Ba5GeO4Br6 (C2/c, No. 15)
functional: r2SCAN+rVV10
⟨q_Bader⟩(Ba): 1.58 e
⟨q_Bader⟩(Ge): 2.34 e
⟨q_Bader⟩(O): -1.38 e
⟨q_Bader⟩(Br): -0.79 e

Y2SiO4S (Pbcm)
functional: r²SCAN
ratio of bulk modulus to shear modulus: 1.42
longitudinal wave velocity: 6.50 km s⁻¹
S-wave velocity VS: 3.91 km s⁻¹
mean sound speed: 4.33 km s⁻¹
Debye temperature: 535 K
amorphous limit of the lattice thermal conductivity: 1.4 W/(m·K)

La3Rh2Au2Ge4 (Immm, No. 71)
functional: r²SCAN
400–700 nm absorption cross section per volume of a sphere in water in the small-particle limit: 16 μm²/μm³
700–1350 nm absorption cross section per volume of a sphere in water in the small-particle limit: 6.8 μm²/μm³

CaCoSi3 (I4mm, No. 107)
functional: r²SCAN
Ca 3d contribution to N(EF) in states per eV per Ca atom: 0.21
Co 3d contribution to N(EF) in states per eV per Co atom: 0.61
Si 3p contribution to N(EF) in states per eV per Si atom: 0.25